r2SCAN+rVV10 predicts that the band of the rock of CH3 bonded to N (mixed with the N-C stretch of CH2 bonded to C and N; the higher in wavenumber of 2 such; 2 modes per cell) at the reacting site after the step Ge-H* + Hf(NEtMe)4 → Ge-Hf(NEtMe)3* + HNEtMe on H–Ge(100)(2×1) with one Ge–H bond per dimer atom (computational cell 1.3 nm² in area) (remark: not checked against measurements; the product may have lower forms) has an out-of-plane IR intensity per cell of 7.5 km/mol.
DD-PBE0 gives H at an interstitial site in amorphous Ga-Sn-Zn oxide (Ga:Sn:Zn = 1:2:4 at. ratio) (remark: a learned potential made the glass; not checked against measurements; a larger cell would probably lower r2SCAN's barrier at some sites) a site-to-site spread (SD) of the lowest single-jump barrier, metal-site H to OH, q = -1 of 0.49 eV.
RPBE at r2SCAN's lattice gives a missing As atom adjacent to B substituting for Ga in ZB gallium arsenide (trigonal C_3v center, charge q = +3) a B–As separation averaged over 3 neighbours of the defect's boron atom (64-site supercell, single-k-point sampling) of 2.045 Å.
DFT-r2SCAN gives c-Si (Fd-3m) at a substitutional Mn doping level of 7.7×10²⁰ cm⁻³ (atomic fraction 1.56%) (neutral dopant in a -43m configuration, repeated periodically, cell clamped at the dopant-free r2SCAN lattice, SO coupling ignored) (remark: not checked against measurements; the valence band edge is ill-defined) a theoretical average energy above E_V of the second-lowest majority-spin defect band in the gap of 0.49 eV, a theoretical bottom of the second majority-spin impurity band from the bottom of the gap, above the valence-band edge of 0.34 eV, a theoretical top of the second-lowest majority-spin impurity band in the band gap, measured from the valence-band maximum of 0.73 eV, a filling fraction of the second-lowest in-gap impurity band in the majority-spin channel of 6 %, a Mn weight of the second-lowest majority-spin in-gap impurity band of 27 % and a percentage of the second-lowest-energy majority-spin dopant-induced gap band residing on atoms next to manganese of 26 %.
r2SCAN+rVV10 gives a surface Y atom (bonded to 6 O, and to Cl of the adsorbate; 0.9 Å below the adsorbate-free surface's top heavy atom) beside reacted MoO2Cl2 (split into ClMoO2 (on O and Y) and Cl (on Y)) on hydroxylated bixbyite Y2O3(111), with 3.1 bridging OH per nm² (coverage 0.52 per nm²) (remark: other products may be lower) a smallest bonded Y–O distance of 2.14 Å, a distance from Y to its farthest bonded O neighbor of 2.57 Å and a bond length between surface Y and adsorbate Cl of 3.00 Å.
HISS gives a Si dangling bond (backed by three Si, a centre of the Pb family) near the interface of SiO2/Si(001) interface (model 3) (0.9 Å into the Si from interface 1, total charge 0, reaction: Si-H + HF → Si-F + H2) (remark: one path at one site in one model; the products have a lower arrangement; not checked against measurements) a barrier height for the reverse reaction of 2.11 eV and a reaction energy ΔE_r (E_FS − E_IS) of -0.34 eV.
r2SCAN ΔSCF predicts that S substituting for O adjacent to Al substituting for Si in low quartz (silica) (charge +3, atom: S with 2 O at 1.60 to 1.78 Å, part of the defect) (remark: such values missed their lab check, which had only other elements; less sure, as charge may have moved towards the hole) has a S 2p binding energy minus that of sulfur substituting for oxygen in charge state 0 of 6.60 eV and a final-state component of the S 2p CLS (vs. S_O with q = 0) of -0.09 eV.
r2SCAN with a full core hole predicts that an O atom (neighbours Zn at 1.95 Å (which has 5 O), In at 2.02 Å (5 O), In at 2.34 Å (6 O); 1.89 Å from the defect) at an O vacancy (charge +2; the missing O was bonded to 3 In and 1 Ga; nearest metals In at 2.1 Å, In at 2.5 Å, In at 2.5 Å, Ga at 2.8 Å and Ga at 3.7 Å) in amorphous 3:2:1 indium-gallium-zinc oxide (1 eV broadening applied, energy calibrant: measured ZnO peak) (remark: not checked against measurements; a learned potential made the glass) has an O K-edge XAS peak cross-section (1st of 4 peaks) of 0.88 Mb, an O K-edge XAS peak cross-section (peak 2 of 4) of 0.53 Mb, an O K-edge absorption cross section at the 3rd of 4 peaks of 0.57 Mb and an O K-edge absorption cross section at the 4th of 4 peaks of 0.42 Mb.
DFT-HSE06 predicts that Lu on Hf's site in monoclinic HfO2 (P21/c) (charge +1, spin 1, about C1 symmetry, nucleus: Hf with 7 O at 2.05 to 2.19 Å, 3.84 Å from the atom with the most spin) (remark: a lower, rearranged state exists; the isotropic part lacks core polarization) has a ¹⁷⁷Hf isotropic hyperfine parameter a_iso of -10.2 MHz and a dipolar ¹⁷⁷Hf hyperfine coupling constant T (A∥ = a_iso + 2T) of 0.37 MHz.
DFT-HSE06 predicts that Ca substituting for Ga adjacent to As substituting for N in wurtzite gallium nitride (P63mc) (charge +2, spin 1/2, about C1 symmetry, nucleus: Ca with 6 N at 2.17 to 2.65 Å and 2 Ga at 2.55 to 2.66 Å, part of the defect, 2.76 Å from the atom with the most spin) has a C_Q(⁴³Ca) of 3.37 MHz, an asymmetry parameter η of 0.86, a Voronoi atomic spin population ρ of 0.018 electrons, a s-projected spin magnetization within the atom's PAW sphere of 0.002 electrons and an atomic d spin population ρ_d (PAW sphere) of 0.009 electrons.
LAK on r2SCAN+rVV10 geometries gives 2H-MoSe2 (P63/mmc) with Cl on 1.56% of the Se sites (5.0×10²⁰ cm⁻³) (bulk layered crystal, periodic array of neutral dopants, at the undoped r2SCAN+rVV10 lattice, site symmetry 3m, no spin-orbit coupling) (remark: the same calculation in HSE06 missed its lab check; another form is close in energy, and other methods may prefer it) a theoretical ΔE_g (undoped host, same electron density, jellium background) of 0.001 eV.
HSE06//r2SCAN+rVV10 gives the removal of one surface atom as MgCl2(g) on MgO(111) pre-hydroxylated to 13.1 bridging OH per nm², with 2.2 HCl per nm² subsequently adsorbed (periodic surface cell, 0.92 nm² in area) (remark: not checked against measurements; an upper bound) an E_removal (easiest site found, any ligands from the surface) of 4.44 eV.
r2SCAN with semicore states gives a Ga atom (bonded to 5 O at 1.90 to 2.10 Å) in amorphous In-Ga oxide (In:Ga = 2:1) (defect-free, quenched sample 5) (remark: such values missed their lab check; a learned potential made the glass) a ⁷¹Ga quadrupolar coupling constant C_Q of 11.1 MHz.
r2SCAN+rVV10 predicts that a C atom (bonded to O and 2 C, and to O of the surface) of intact adsorbed hexafluoroacetylacetone (enol) on hydroxylated wurtzite ZnO(0001) (5.6 bridging OH/nm²) (0.92 nm⁻² coverage) (remark: the slab has an unscreened polarization field; a bond of the surface opens) has a C–O bond length of 1.47 Å, a length of the shortest carbon–carbon bond of 1.51 Å, a maximum bond distance r_max(C–C) of 1.55 Å, a carbon–oxygen bond distance to the surface of 1.35 Å and a perpendicular height above the outermost heavy atom of the adsorbate-free substrate of 1.3 Å.
rev-vdW-DF2 predicts that the decomposition of surface-bound MoOCl4 to surface-bound MoCl4 and O on Mo(321) with 10.8 coadsorbed NH per nm² (slab area 1.11 × 10⁻¹⁴ cm² per cell) (remark: this method missed its lab check on clean surfaces' barriers; the layer rearranges into a higher form than its reference, and a lower one may exist; only an estimate, as no saddle converged) has a transition-state energy relative to the gas-phase reactant of -3.23 eV.
rev-vdW-DF2 gives the band of the wag of NH2 bonded to Hf and Si (mixed with the Si-N stretch of NH2 bonded to Hf and Si; the 4th highest in wavenumber of 4 such; one mode per cell) at the reacting site after the step N-H* + HfI4 → N-HfI3* + HI on β-Si3N4(0001) with 6.0 NH2/nm² and 6.0 NH/nm² (computational cell 1.5 nm² in area) (remark: such values missed their lab check in r2SCAN+rVV10; the product may have lower forms; less sure, as it couples to atoms that were held) a harmonic vibrational frequency of 764 cm⁻¹.
PBEsol ΔSCF on HSE06 geometries gives an O atom (bonded to 2 Si at 1.60 to 1.71 Å with an angle of 128°; 2.2 Å from the defect's centre; 4.1 Å into the amorphous SiO2 from the interface at the Si face (0001) of 4H-SiC) at interstitial H (charge -1; 2.1 Å into the amorphous SiO2 from the interface at the Si face (0001) of 4H-SiC) in a stack of nitrided SiO2 film on the polar 4H-SiC surfaces (remark: atoms' shifts narrowly missed their lab check; one small model of the interface) an O 1s core-level shift relative to the same atom in the defect-free structure of -1.86 eV, an initial-state contribution to the O 1s core-level shift relative to the same atom without the defect of -1.80 eV and a final-state contribution to the O 1s core-level shift relative to the same atom without the defect of -0.06 eV.
HSE06-D3(BJ)//r2SCAN+rVV10 gives the ligand transfer O* + CF4 → O-CF3* + F*, which hands F to a top In atom (originally bonded to 5 O) on clean (111) surface of bixbyite In2O3 (periodic surface cell, 1.78 nm² in area) (remark: not checked against measurements; the ligand ends on another atom) an intrinsic activation energy (relative to the adsorbed reactant) of 2.79 eV, a transition-state energy vs. reactants at infinite separation of 2.54 eV, an energy barrier for the back reaction of 4.33 eV and an overall activation energy, taken as the largest climb from any state to a later one of 2.79 eV.
DFT-HSE06 predicts that Y substituting for Zr adjacent to Ta substituting for Hf in ordered Hf0.5Zr0.5O2 (Pc) (polar orthorhombic phase, Hf and Zr in alternate (001) planes, charge +1, spin 1/2, about C1 symmetry, nucleus: Ta with 7 O at 1.92 to 2.26 Å, part of the defect, 4.84 Å from the atom with the most spin) (remark: transition-metal guests' couplings missed their lab check; a lower, rearranged state exists; the isotropic part lacks core polarization; in a test radical the isotropic part was over 25% off the all-electron value) has an A_dip(¹⁸¹Ta) (A∥ = A_iso + 2A_dip) of 0.15 MHz.
DFT-PBEsol gives Er-doped monoclinic Hf0.5Zr0.5O2 (P21/c) with Er on 6.25% of cation sites and charge-compensating vacancies on 1.56% of O sites (epitaxial constraint: polar phase (001), biaxial strain 0%, orientation of lowest energy for this phase, 1 SQS, Hf15Zr15Er2O63) (remark: not checked against measurements) a film energy relative to the polar orthorhombic phase (Pca2_1) film of -38.6 meV per formula unit.
DFT-r2SCAN predicts that interstitial fluorine at the coincidence interface joining Si-terminated CoSi2(111) and N-terminated WC-type TaN(0001) (most stable interstitial site that displaces no host atom, one solute atom per 0.86 nm², matched at 7:12 surface cells, rotated by 10.9°, TaN strained by -2.2% and -2.2%) (remark: not checked against measurements; an idealized interface, with no sites tried inside the TaN; a lower structure may exist; the clean interface may be only metastable) has a segregation energy from its most stable form, which pushes one Co off its site into an interstice, in bulk CoSi2 (negative if bound) of -0.74 eV.
G0W0@ωB97X-D3(BJ)//ωB97X-D3(BJ) predicts that gaseous ClNO2 (name: nitryl chloride) has a vertical ionization energy from occupied level 1 (counted from the HOMO, degenerate levels as one) of 12.3 eV, a vertical ionization energy from occupied level 2 (counted from the HOMO, degenerate levels as one) of 12.9 eV, a vertical ionization energy from occupied level 3 (counted from the HOMO, degenerate levels as one) of 13.1 eV, a vertical ionization energy from occupied level 4 (counted from the HOMO, degenerate levels as one) of 13.3 eV, a vertical ionization energy from occupied level 5 (counted from the HOMO, degenerate levels as one) of 14.0 eV and a vertical ionization energy from occupied level 6 (counted from the HOMO, degenerate levels as one) of 19.1 eV.
harmonic transition-state theory on RPBE//rev-vdW-DF2 predicts that the reaction RuCp2* → Ru(cyclo[CCHCHCHCH])(Cp)* + H* on Ru(10-15) precovered with 8.9 CO per nm² (slab area 1.69 × 10⁻¹⁴ cm² per cell) (remark: an adsorbate's ring lies on the surface, and has nearly left its metal; may be too fast, as any rise to the separated fragments isn't counted; the reactant is unbound in this method, so this means little) has a 200 °C forward rate constant, log10(k/s⁻¹) of 3.8, a 300 °C forward rate constant, log10(k/s⁻¹) of 5.4 and a 400 °C forward rate constant, log10(k/s⁻¹) of 6.6.
DFT-r2SCAN gives an Au interstitial in ordered Ga0.25Al0.75P (P-43m) (alloy with an ordered atomic arrangement) a nearest-neighbor Au-P distance (charge state 0) of 2.29 Å and a nearest-neighbor Au-P distance (charge state -1) of 2.29 Å.